Crystal, Case, Theory, Remark, Segregation energy from a substitutional site in bulk Cu (negative if bound) [eV]
Mg at the Σ11 (113)[1-10] symmetric tilt grain boundary of fcc Cu, "solute replacing Cu at 1.2 Å from the GB plane, coverage of 1 atom per 0.85 nm²", DFT-r2SCAN, this method missed its lab check, -0.11